Computed values

We ran PET-OMAD-S (machine-learned potential) on a neutral hydrogen interstitial in HfS2Te2Zr in Pm (24-atom supercell, referenced to the pure elements) (remark: doubtful: it includes the strain energy of another functional's geometry) and found that its formation energy is 0.57 eV.

We ran PBE+D3 on a neutral silicon vacancy in quartz (O2Si) in P3121 (supercell of 27 atoms, under silicon-rich conditions) (remark: doubtful: it includes the strain energy of another functional's geometry) and found that its formation energy is 15.13 eV.

We ran PBE on a neutral hydrogen interstitial in CoNiSi6Ti in P3m1 (36-atom supercell, referenced to the pure elements) and found that its formation energy is 0.46 eV.

When a neutral tantalum vacancy in Li2NbO6Ta in R3 (40-atom supercell, referenced to the pure elements) is calculated with PET-OMat-S (machine-learned potential), the formation energy is 17.29 eV.

We ran MACE-MPA-0 (machine-learned potential) on a neutral hafnium vacancy (site 1 of 2) in HfN2Zr in P-3m1 (36-atom supercell, referenced to the pure elements) and found that its formation energy is 2.31 eV.

When a neutral Cd interstitial in Cd3MgS2Se2 in Cmm2 (32-atom cell, from the pure elements) is calculated with LDA (remark: doubtful: it includes the strain energy of another functional's geometry), the formation energy is 2.13 eV.

We ran PBEsol on a neutral magnesium vacancy (site 1 of 2) in C14 Mg2Y (supercell of 36 atoms, under yttrium-rich conditions) and found that its formation energy is 1.16 eV.

We ran MACE-MPA-0 (machine-learned potential) on a neutral germanium vacancy (site 7 of 7) in CGe7 in P3m1 (supercell of 32 atoms, under germanium-rich conditions) and found that its formation energy is 1.54 eV.